DFT results

| crystal | space group | method | calculated E_gap [eV] |
|---|---|---|---|
| MgCdSe2 | No. 33 | DD-r²SCANH with spin-orbit coupling | 3.17 |